First-principles data

Within r²SCAN, GaB3N3As (R3m) is found to have a crystallographic density Dx of 4.962 g/cc, a mean nearest-neighbour (NN) spacing of 1.612 Å, an a of 2.955 Å, a c of 29.09 Å and a mean bond length between the Ga site and its 3 nearest neighbours of 1.883 Å.